Calculated properties

MgAg₂Cd (Fm3̄m, No. 225), neutral cadmium antisite on the silver site, 32-atom cell, from the pure elements; rev-vdW-DF2 (remark: doubtful: it includes the strain energy of another functional's geometry); E_f 0.3 eV
GaAl₃O₆ (Cm, No. 8), neutral oxygen vacancy (site 5 of 6), 30-atom cell, from the pure elements; MACE-MPA-0 (machine-learned potential); E_f 6.1 eV
InGa₅N₆ (R3, No. 146), neutral nitrogen vacancy (site 3 of 4), 24-atom cell, from the pure elements; SCAN (remark: doubtful: it includes the strain energy of another functional's geometry); E_f 3.3 eV
Pb₇S₆Se (C2/m, No. 12), neutral native sulfur interstitial, 28-atom cell, from the pure elements; DFT (PBEsol) (remark: doubtful: it includes the strain energy of another functional's geometry); E_f 0.8 eV
Cs₂CoNiCl₆ (P3̄m1, No. 164), neutral chlorine vacancy, 30-atom cell, from the pure elements; MACE-MPA-0 (machine-learned potential); E_f 1.7 eV
VCoSi (I4̄m2, No. 119), neutral vanadium vacancy, under -1% of biaxial strain in the (001) plane (on the ordered crystal's own axes), 24-atom cell, from the pure elements; SevenNet-0 (machine-learned potential); E_f 1.4 eV
HfTiSi4 (P-1), neutral Si vacancy (next to 2 Hf, 2 Si and 4 Ti), 36-atom cell, from the pure elements; MACE-MPA-0 (machine-learned potential); E_f 1.0 eV
Hf₂SSe₂Te (P3m1, No. 156), neutral sulfur antisite on the tellurium site, 24-atom cell, from the pure elements; PBE+D3(BJ); E_f -1.2 eV
Cd₂ZnS₂Se (I4̄m2, No. 119), neutral selenium vacancy, 30-atom cell, from the pure elements; DFT-LDA; E_f 2.3 eV
Ti₂HfCN₂ (Imm2, No. 44), neutral hafnium vacancy, 30-atom cell, from the pure elements; DFT (PBEsol); E_f 5.3 eV
GaAl5P3As3 (P3m1), neutral P-on-Ga antisite, 48-atom cell, from the pure elements; PBEsol+D3(BJ) (remark: doubtful: it includes the strain energy of another functional's geometry); E_f 2.4 eV
In₃GaP₃Sb (Pm, No. 6), neutral native indium interstitial, 32-atom cell, from the pure elements; PBE+D3(BJ) (remark: doubtful: it includes the strain energy of another functional's geometry); E_f 2.4 eV
Mo₄S₂Se₃Te₃ (P3m1, No. 156), neutral sulfur vacancy (site 2 of 2), 36-atom cell, from the pure elements; rev-vdW-DF2; E_f 3.6 eV
K2TaNbO6 (P4/mmm), neutral O interstitial, 30-atom cell, from the pure elements; MACE-MPA-0 (machine-learned potential); E_f 4.0 eV
cadmium silicon diarsenide (R3m, No. 160), neutral silicon vacancy, 28-atom cell, from the pure elements; MACE-MPA-0 (machine-learned potential); E_f 0.2 eV
CdI2-type anhydrous magnesium chloride, neutral magnesium vacancy, under +1% of biaxial strain in the (0001) plane, 72-atom cell, Mg-rich; rVV10; E_f 7.9 eV
BaCuB2O5 (C2), neutral O interstitial, 27-atom cell, from the pure elements; optB88-vdW (remark: doubtful: it includes the strain energy of another functional's geometry); E_f 0.5 eV
MgZnO₂ (P3m1, No. 156), neutral zinc antisite on the magnesium site, 36-atom cell, from the pure elements; DFT (PBE) (remark: doubtful: it includes the strain energy of another functional's geometry); E_f 2.2 eV
LaAu₂ (Imma, No. 74), neutral interstitial hydrogen atom, 24-atom cell, La-rich; SCAN (remark: doubtful: it includes the strain energy of another functional's geometry); E_f 0.2 eV
LaYO3 (P3m1), neutral O vacancy (12-fold site), 30-atom cell, from the pure elements; DFT (PBE) (remark: doubtful: it includes the strain energy of another functional's geometry); E_f 6.5 eV
manganese monotelluride (P3̄m1, No. 164), neutral tellurium vacancy, 36-atom cell, Mn-rich; MACE-MPA-0 (machine-learned potential); E_f 1.7 eV
cubic strontium hafnium oxide, neutral native oxygen interstitial, 40-atom cell, from the pure elements; DFT-LDA (remark: doubtful: it includes the strain energy of another functional's geometry); E_f 1.3 eV
MgLa6Al (P4/mmm), neutral La vacancy (next to 2 Al, 8 La and 2 Mg), 32-atom cell, from the pure elements; vdW-DF-C09 (remark: doubtful: it includes the strain energy of another functional's geometry); E_f 1.5 eV
MgCdS₂ (P3m1, No. 156), neutral magnesium antisite on the cadmium site, 36-atom cell, from the pure elements; DFT (PBEsol) (remark: doubtful: it includes the strain energy of another functional's geometry); E_f -1.6 eV